DFT results

ωB97M-V/SMD//B3LYP-D4 predicts that the second intermediate in the aqueous cleavage of the Si-Si bond of SiH(NH2)2-SiH3 (a cluster model of silicon-rich nitride) by OH⁻ (3 further explicit waters, etchant at 1 mol/L, associative path; at this point: with the bond broken and a new group on the center) has an IAO partial charge of the central Si of 1.57 e, an IAO partial charge of the leaving silicon atom of -0.28 e and a Wiberg bond index (WBI) for the new Si-O bond of 0.79.